surface reaction RuOF4_ads → RuOF3_ads + F_ads on single-crystal Ru(0001) by RPBE//rev-vdW-DF2 (remark: this method puts whole depositions too far uphill) -> ΔE_rxn (species adsorbed separately) -0.56 eV